## Cs3SnTe3 in C2/c, No. 15, (111) face
r²SCAN+rVV10 results
ionization energy: 3.84 eV

## PbAl2O4 in Ama2, No. 40, (100) face
DFT (r2SCAN) results
ionization energy: 6.42 eV

## Li2MgGeTe4 in I-4, (100) surface
DFT (r2SCAN) results
ionization energy: 5.53 eV

## Zn2TeS in Pna2_1, No. 33, (210) face
r²SCAN+rVV10 results
ionization energy: 5.91 eV

## TiSi2O6 in C2, (001) surface
DFT (r2SCAN) results
ionization energy: 8.40 eV

## La2MoO6 in I4_1/acd, No. 142, (116) face
r²SCAN+rVV10 results
ionization energy: 6.33 eV

## Ho3RhO6 in R-3, (21-34) surface
DFT (r2SCAN) results
remark: 4f levels left out
ionization energy: 3.66 eV

## Hg4SeS3 in Pmn21, (110) surface
DFT (r2SCAN) results
ionization energy: 5.61 eV